Simulation summary

GGA-PBEsol predicts that InAl4N2As3 [I-4m2] has a lowest optical phonon at the zone centre (negative if imaginary) of 41.83 cm⁻¹.
HSE06 hybrid DFT predicts that ScHfTaO6 [P4_2nm] (uniaxial strain ε = +4.5% along [100]) has a calculated band gap of 4.94 eV.
r2SCAN meta-GGA predicts that sodium ozonide [P2_1] (under 5 GPa pressure) (remark: doubtful: the cell's symmetry or starting geometry may have kept it from a lower structure) has a lattice constant a of 4.112 Å, a lattice constant b of 3.710 Å, a density of 2.639 g/cm³ and a change in volume of -13.97 %.
r2SCAN meta-GGA predicts that MgZn2STeSe [C2] has a lowest optical phonon at the zone centre (negative if imaginary) of 58.77 cm⁻¹, a mean electronic relative permittivity of 5.821 and a long-wavelength refractive index (mean over directions) of 2.413.